Calculated properties

Co2CuAl4 [I4/mmm] / EAM (force field) (remark: without LO-TO splitting) / highest zone-center phonon: 292 cm⁻¹
Ir3NiGa2 [P-3m1] / PET-OMat-S (machine-learned potential) (remark: without LO-TO splitting) / highest zone-center phonon: 233 cm⁻¹